First-principles data

LaRuIrSi2 in I-4m2 | r2SCAN | average Bader volume of La: 20.1 Å^3 | average Bader volume of Ru: 18.8 Å^3 | average Bader volume of Ir: 22.4 Å^3 | average Bader volume of Si: 13.8 Å^3
LiPtH2F8 in P-1 | r2SCAN+rVV10 | average Bader volume of Li: 3.0 Å^3 | average Bader volume of Pt: 11.2 Å^3 | average Bader volume of H: 1.1 Å^3 | average Bader volume of F: 14.2 Å^3
CaRu2B2 in C2/c | r2SCAN | average Bader volume of Ca: 12.8 Å^3 | average Bader volume of Ru: 18.7 Å^3 | average Bader volume of B: 10.1 Å^3
CaCdO7P2 in P-1, #2 | r2SCAN | average Bader volume of Ca: 12.2 Å^3 | average Bader volume of Cd: 14.2 Å^3 | average Bader volume of P: 2.8 Å^3 | average Bader volume of O: 14.6 Å^3
HfCoSi in P4/nmm | r2SCAN | average Bader volume of Hf: 14.4 Å^3 | average Bader volume of Co: 12.1 Å^3 | average Bader volume of Si: 16.9 Å^3
B3F3Li2O4 in P212121, #19 | r2SCAN | average Bader volume of Li: 3.2 Å^3 | average Bader volume of B: 1.3 Å^3 | average Bader volume of O: 15.8 Å^3 | average Bader volume of F: 16.2 Å^3
Al3Mg2Zn in Cm, #8 | r2SCAN | average Bader volume of Mg: 7.3 Å^3 | average Bader volume of Zn: 31.5 Å^3 | average Bader volume of Al: 22.3 Å^3
Cl3F2Rb3Tl2 in I4/mmm, #139 | r2SCAN+rVV10 | average Bader volume of Rb: 28.6 Å^3 | average Bader volume of Tl: 35.3 Å^3 | average Bader volume of Cl: 38.9 Å^3 | average Bader volume of F: 16.9 Å^3
Ca3Ni2Zn3 in Pnma | r2SCAN | average Bader volume of Ca: 15.0 Å^3 | average Bader volume of Ni: 22.2 Å^3 | average Bader volume of Zn: 24.3 Å^3
Ba2Zn3AlSn4 in P-4m2 | r2SCAN | average Bader volume of Ba: 27.8 Å^3 | average Bader volume of Zn: 19.6 Å^3 | average Bader volume of Al: 16.5 Å^3 | average Bader volume of Sn: 32.3 Å^3
La2Pd3Zn2 in C2/m, #12 | r2SCAN | average Bader volume of La: 22.4 Å^3 | average Bader volume of Pd: 22.1 Å^3 | average Bader volume of Zn: 16.5 Å^3
Ba3Au4Bi2 in C2/m | r2SCAN+rVV10 | average Bader volume of Ba: 27.4 Å^3 | average Bader volume of Au: 30.6 Å^3 | average Bader volume of Bi: 36.4 Å^3